{"compound": "ordered HfS1.5Se0.5", "space_group": "Pm, no. 6", "system": "neutral native selenium interstitial, 24-atom cell, from the pure elements", "method": "r2SCAN+D3(BJ)", "formation enthalpy [eV]": 2.1}
{"compound": "Ge5Si7", "space_group": "Pm, no. 6", "system": "neutral missing silicon atom (site 6 of 7), 24-atom cell, Si-rich", "method": "r²SCAN", "formation enthalpy [eV]": 3.0}
{"compound": "YMnRuC2", "space_group": "I-4m2, no. 119", "system": "neutral missing manganese atom, 25-atom cell, from the pure elements", "method": "r²SCAN", "remark": "doubtful: it relaxed to a cell whose proportions differ from the given one's by over 8%", "formation enthalpy [eV]": 0.0}
{"compound": "Al7P4As3", "space_group": "Cm", "system": "neutral Al vacancy (site 4 of 7), 42-atom cell, from the pure elements", "method": "PET-OMat-S (machine-learned potential)", "formation enthalpy [eV]": 5.2}
{"compound": "Rb2MnCl5Br", "space_group": "I4mm", "system": "neutral Cl-on-Br antisite, 36-atom cell, from the pure elements", "method": "HSE06", "remark": "doubtful: it includes the strain energy of another functional's geometry", "formation enthalpy [eV]": -0.3}
{"compound": "LaTa4O12", "space_group": "Im-3m, no. 229", "system": "neutral hydrogen interstitial, 34-atom cell, from the pure elements", "method": "MACE-MPA-0 (machine-learned potential)", "formation enthalpy [eV]": 1.9}
{"compound": "Hf4BN3", "space_group": "Pm-3m, no. 221", "system": "neutral missing nitrogen atom, 32-atom cell, from the pure elements", "method": "r²SCAN", "remark": "doubtful", "formation enthalpy [eV]": 3.9}
{"compound": "TiSbSe4", "system": "neutral missing antimony atom in a sheet, 36-atom cell, from the pure elements", "method": "HSE06", "remark": "doubtful: it includes the strain energy of another functional's geometry", "formation enthalpy [eV]": 1.6}
{"compound": "Ti5In3", "space_group": "Cmmm, no. 65", "system": "neutral missing indium atom (next to 2 In and 10 Ti), 32-atom cell, In-rich", "method": "LDA", "remark": "doubtful: it includes the strain energy of another functional's geometry", "formation enthalpy [eV]": 3.2}
{"compound": "BSF", "space_group": "Amm2, no. 38", "system": "neutral native sulfur interstitial, 24-atom cell, from the pure elements", "method": "PET-OMat-S+D3(BJ) (machine-learned potential)", "remark": "doubtful", "formation enthalpy [eV]": 0.7}
{"compound": "LiBaP", "space_group": "P63/mmc, no. 194", "system": "neutral missing phosphorus atom, 24-atom cell, from the pure elements", "method": "optPBE-vdW", "formation enthalpy [eV]": 4.1}
{"compound": "Ca2Pd4Ga3Sb", "space_group": "P-4m2, no. 115", "system": "neutral missing calcium atom, 30-atom cell, from the pure elements", "method": "mBEEF", "remark": "doubtful: it includes the strain energy of another functional's geometry", "formation enthalpy [eV]": 3.2}